Calculated properties

Formula & Symmetry & System & Theory & Remark & Specific surface energy [J/m2] \\
\hline
AgCu$_{6}$ & Immm, no. 71 & (010) face, 3.5 Å thick layer & CHGNet 0.3.0 (machine-learned potential) & - & 1.07 \\
ZrTiTe$_{3}$ & P2$_{1}$/m, no. 11 & (010) face, 7.6 Å thick layer & vdW-DF3-opt2 & doubtful: it includes the strain energy of another functional's geometry & 0.83 \\
Ta$_{5}$Ni$_{8}$ & R$\bar{3}$m, no. 166 & (10$\bar{1}$1) face, 8.1 Å thick layer & MACE-MPA-0 (machine-learned potential) & - & 2.44 \\
CrBO$_{4}$ & I$\bar{4}$, no. 82 & (100) face, 4.6 Å thick layer & MS1 & - & 0.55 \\